At the PET-OMat-S (machine-learned potential) level, wurtzite gallium nitride in P6₃mc (+0.5% uniaxial strain along [11-20]) shows a strain energy of 0.306 meV/atom and a σ_uniaxial (tensile > 0) of 1.582 GPa.
At the DFT-PBE level, V₃Cr₂C in P4₁32 shows a length of lattice vector a of 6.534 Å.
At the DFT-PBEsol level, ordered Hf₀.₇₅Zr₀.₂₅S₂ in P-42m (remark: without LO-TO splitting) shows a top zone-centre optical mode of 386 cm^-1.
At the PET-OMAD-S (machine-learned potential) level, InB₃N₄ in Pmm2 (remark: doubtful: it includes the strain energy of another functional's geometry) shows a ΔHf of -0.14 eV/atom.
At the DFT (LDA) level, α-ferric oxide in R-3c (spins ferromagnetic) shows a magnetization M of 1.37 μB per atom. In the lab, Fe2O3 (α (hematite), R-3c) shows a saturation moment per atom of 0.002 μB (in a saturating field, along perpendicular to [111], weak ferromagnetic moment of canted antiferromagnet).
At the DFT-PBEsol level, CuPt-ordered InP₀.₅As₀.₅ in R3m (-1% uniaxial strain along [0001]) (remark: without LO-TO splitting) shows a top zone-centre optical mode of 304 cm^-1.
At the DFT-PBEsol level, AgCu₃In₂ in Amm2 shows a volume per atom of 15.6 Å³/atom.
According to PBE+D3, CdSrF₂I₂ in R-3m has a calculated band-gap energy of 2.45 eV.
According to DFT-r2SCAN, TaNiAl₂ in I4/mmm (at 4.5 GPa) has a N(E) within ~0.2 eV of EF of 0.728 states/eV per atom and a mean carrier speed at the Fermi energy of 2.915 10⁵ m/s.
At the DFT (LDA) level, La₃Tl in Pm-3m (-1.2% biaxial strain in the (001) plane) shows a N(E) within ~0.2 eV of EF of 1.409 states/eV per atom and a mean carrier speed at the Fermi energy of 2.713 10⁵ m/s.
At the MACE-MPA-0+D3(BJ) (machine-learned potential) level, ordered HgSe₀.₂₅Te₀.₇₅ in R3m shows a modulus of rigidity (Hill average) of 12.37 GPa, a Young's modulus E in the Hill approximation of 33.60 GPa, an elastic constant C11 of 62.63 GPa, an elastic constant C12 of 32.03 GPa, an elastic constant C13 of 26.09 GPa and an elastic constant C33 of 61.92 GPa.
According to PW91, CsVMo₂O₈ in P-3m1 has a maximum atom-resolved spin moment of 1.573 μB.
According to SevenNet-0 (machine-learned potential), InCo2Sb in P-6m2 (remark: doubtful: it relaxed to a cell whose proportions differ from the given one's by over 8%) has a modulus of rigidity (Hill average) of 32.84 GPa, a Young's modulus E in the Hill approximation of 90.16 GPa, an elastic constant C11 of 137.5 GPa, an elastic constant C12 of 99.87 GPa, an elastic constant C13 of 105.0 GPa and an elastic constant C33 of 184.4 GPa.
At the DFT-r2SCAN level, Sc5InN6 in Cmmm shows an electron effective mass of 0.31 mₑ.
At the DFT-PBE level, GdN in Fm-3m (-4.5% biaxial strain in the (001) plane) shows a magnetization M of 3.49 μB per atom. Experimentally, unstrained GdN (Fm-3m) has a saturation moment per atom of 3.3 μB (0 K).
At the rVV10 level, SnPbSeTe in R3m (remark: doubtful) shows a c of 22.02 Å.